Calculated properties

Calculations on the TaN(110)–monolayer h-BN interface with r2SCAN+rVV10 with HSE06 band edges yield an n-type Schottky barrier height of 2.013 eV and a p-type Schottky barrier height of 3.608 eV.
Calculations on largely disordered BaZr on amorphous ZrO2 with 7 O/nm² between them with r2SCAN meta-GGA (remark: a learned potential made the glass; this method failed its lab check) yield an eWF of 3.560 eV.
Calculations on InN(10-10) (P63mc) deposited on NiCl2(0001) (R-3m) with r2SCAN+rVV10 yield a separation work of 0.40 J m⁻², a minimum interfacial distance of 3.05 angstrom and an interfacial dipole of 0.10 eV.
Calculations on Pd2Ge on Si(111) with r2SCAN with HSE06 band edges yield an n-type Schottky barrier height of 0.55 eV and a p-type Schottky barrier height of 0.57 eV.
Calculations on CuPd(110) on a BaO-terminated BaSnO3(001) (cubic perovskite structure) substrate with r2SCAN+rVV10 with HSE06 band edges yield an n-type Schottky barrier height of 0.22 eV.
With r2SCAN with HSE06 band edges, we obtain for a Ti3Cu4 contact on Ga2AsP(001) (remark: this method failed its lab check) an n-type Schottky barrier height of 0.83 eV and a p-type Schottky barrier height of 0.98 eV.
With r2SCAN+rVV10, we obtain for LaOCl(001) (P4/nmm) deposited on Nb(110) (Im-3m) (remark: carriers leaked into the film; an idealized interface; this method failed its lab check) a clamped-ion inverse interface capacitance of -2.8 m²/F and an interface contribution to EOT (frozen ions) of -1.0 angstrom.
With r2SCAN+rVV10, we obtain for Zr(0001) on a SrHfO3(001) (orthorhombic perovskite structure) substrate an interface spacing of 1.34 angstrom.